Computed values

Crystal  System  Method  Remark  Result
near-interface Si dangling bond with three C back-bonds at SiO2/4H-SiC(11-20)  0.8 Å into the 4H-SiC from interface 2, total charge +1, reaction: Si-H + H in a bond of the channel → bare Si + H2  hybrid DFT (HSE06)  one path at one site in one model; an end point may not be fully relaxed; a higher saddle may be missing; more than one step, with one saddle converged; the path dips below its start; this method missed its lab check  forward barrier 0.87 eV
O vacancy in the vicinity of the a-SiO2/a-HfO2 interface  5.4 Å into the amorphous SiO2 from interface 1, total charge +1, reaction: Si-H-Si → Si-Si + H on a nearby anion  HISS  one path at one site in one model; not checked against measurements  forward barrier 2.30 eV; reverse barrier 2.45 eV; reaction energy (final less initial state) -0.15 eV